Simulation summary

* cubic TiVTc2 [Fm-3m, cubic]: anisotropic Eliashberg theory in PBEsol anisotropic Eliashberg Tc 0.8 K
* hexagonal Hf3C2Te [P63/mmc, hexagonal], spin-orbit: if heavy: Ziman's formula (on r²SCAN's electron-phonon coupling, with PBEsol's spin-orbit correction) temperature coefficient of the phonon-limited resistivity at 300 K (r2SCAN, with any spin-orbit correction) 0.419 % per K
* double perovskite NiMnIn2O6(11-2) slab: r²SCAN+U surface formation energy 1.48 J/m^2
* monoclinic Ga7GeAs3S4 [Pm, monoclinic], wavelength: 530, thickness: 600, diameter: 10, bias: 0.5, gap: HSE06, bands: semilocal: AMSET (on r²SCAN's bands) μe in the photodiode 831.0 cm² V⁻¹ s⁻¹, μp in the photodiode 166.9 cm² V⁻¹ s⁻¹
* tetragonal Li2Ti3Pd2AuIn3(211) slab [I-4m2, tetragonal]: DFT-r2SCAN (remark: may be polar) surface formation energy 1.57 J/m^2
* monoclinic ZrSn3O8 [P2/c, monoclinic]: Boltzmann equation in r²SCAN relative coherence contribution to the lattice thermal conductivity at 300 K (BTE, r2SCAN) 3.00 %, κL,max/κL,min at 300 K (r2SCAN, BTE) 1.31, lattice thermal conductivity along the least conductive direction at 300 K (BTE, r2SCAN) 13.07 W/mK, average relative linewidth ⟨Γ/ω⟩ at 300 K from the r2SCAN phonon Boltzmann equation 1.00 %, isotropic average of the lattice thermal conductivity tensor at 300 K (Boltzmann transport, r2SCAN meta-GGA) 15.14 W/mK
* rhombohedral Rh3IrP4Te4 [R3, rhombohedral]: DFT-r2SCAN E_form -0.58 eV atom⁻¹
* orthorhombic Eu3Cu2In9 [Immm, orthorhombic]: DFT-r2SCAN volume per atom 24.5 Å³/atom